According to r2SCAN meta-GGA, an ultrathin sheet of MoSTe (remark: doubtful) has a conduction band minimum below the vacuum level of 4.80 eV.
At the r2SCAN meta-GGA level, ZrHf2TiN4 (space group Cm) (remark: doubtful: it includes the strain energy of another functional's geometry) shows a formation energy per atom of -1.97 eV per atom.
At the MACE-MPA-0 (machine-learned potential) level, B₃N₂P (space group P3m1, #156) shows a C44 of 160.2 GPa, a Poisson's ratio (Hill) of 0.278 and an empirical-model Hv of 20.39 GPa.
At the r2SCAN meta-GGA level, Mg3Al (space group P63/mmc) shows a highest phonon frequency at q = 0 for the cell used in the calculation of 290.9 cm^-1.
At the r²SCAN+D3(BJ) level, an ultrathin sheet of tin(IV) fluoride (space group I4/mmm, #139) (2 monolayers) shows an energy of cleavage of 0.47 J/m2.
According to DFT (PBEsol), a rutile germanium dioxide(100) slab (thickness t = 8.9 Å) has an E_surf of 1.05 J/m2.
At the PW91 level, a TiNbSi₂(100) slab (space group Immm, #71) (thickness t = 3.6 Å) shows a theoretical bandgap energy of 0.00 eV.
At the WC level, cadmium tin arsenide (space group R3̄m, #166) shows a theoretical bandgap energy of 0.00 eV. In experiments on CdSnAs2 (chalcopyrite, I-42d), the band gap is 0.26 eV (0 K).
According to DFT (PBEsol), an InAlO₃(112̄0) slab (space group R3m, #160) (thickness t = 8.1 Å) has a mean distance to the closest neighbouring atom of 1.892 Å, a film thickness (nucleus to nucleus) of 8.009 Å and a smallest interatomic separation of 1.723 Å.
At the PBE+D3(BJ) level, a (110) thin film of indium arsenide (~11 Å thick, outermost As replaced by Sb) shows a theoretical bandgap energy of 0.45 eV.
At the DFT (PBE) level, a (010) thin film of Ga₂AlP₃ (around 12 Å thick, {110} surface in the parent cubic setting) shows a lattice constant a of 3.896 Å, a b-axis lattice constant of 5.505 Å, a mean distance to the closest neighbouring atom of 2.360 Å and a vertical distance between the top and bottom atoms of 10.11 Å.
At the DFT (PBEsol) level, LaAlTe₃ (space group I4̄m2, #119) shows a lattice constant a of 4.395 Å and a lattice parameter c of 18.71 Å.
According to PBEsol+D3(BJ), ordered Sn₀.₅Si₀.₂₅Ge₀.₂₅O₂ (space group Immm, #71) has a formation energy per atom of -2.05 eV per atom.
At the DFT (PBE) level, Ge2BiSbTe5 (space group Cm) (remark: doubtful: the gap is so narrow that the bands may be crossed or inverted) shows a theoretical bandgap energy of 0.09 eV.
At the HSE06@PBE level, barium antimonate (space group P3̄1m, #162) shows a theoretical maximum gap around the Fermi energy of 4.748 eV and a theoretical energy separation between the highest filled and lowest empty states of 4.748 eV.
At the vdW-DF-cx level, a MgTaNbO₆(100) slab (space group P4̄2₁m, #113) (thickness t = 7.1 Å) (remark: doubtful: it includes the strain energy of another functional's geometry) shows an E_surf of 1.35 J/m2.
At the DFT (PBEsol) level, the Ce_Ba⁰ defect in NaBaCeAsO₆ (space group F4̄3m, #216) (calculated in a cell of 40 atoms) shows a highest spin moment of any atom of 0.822 μB.
According to DFT (PBEsol), the V_Al⁰ defect (site 1 of 5) in Ti₃TaAl₈ (space group Cm, #8) (calculated in a cell of 24 atoms) has a density of states within about 0.4 eV of the Fermi energy of 0.519 states/eV per atom.
According to HSE06@PBE, a rock-salt potassium fluoride(110) slab (thickness t = 3.8 Å) has an ionization potential (IP) of 7.62 eV. As measured, KF (Fm-3m) has an ionisation energy of 10.44 eV (photoelectric threshold).
At the WC level, a Hf₂Ta₃C₅(010) slab (space group Immm, #71) (thickness t = 9.0 Å) shows a workfunction of 3.43 eV.
According to PBE+D3(BJ), InSb₃Te₆ (space group Cm, #8) has a volume per atom of 31.1 Å³ per atom.
At the r2SCAN meta-GGA level, a rock-salt zirconium nitride(001) slab (space group Fm3̄m, #225) (thickness t = 11.4 Å) shows a workfunction of 2.17 eV. As measured, ZrN (Fm-3m) has a work function of 3.9 eV.
At the r2SCAN meta-GGA level, the (100) surface of Cd2HgSSe2 (space group Imm2) (4.3 Å film) (remark: doubtful: it includes the strain energy of another functional's geometry) shows an E_surf of 0.27 J/m2.
According to DFT (PBE), a zinc-blende indium antimonide(110) slab (thickness t = 11.5 Å) has a conduction band minimum below the vacuum level of 3.88 eV. As measured, it has an electron affinity of 4.59 eV (single crystal, (110) face, photoelectric threshold minus gap).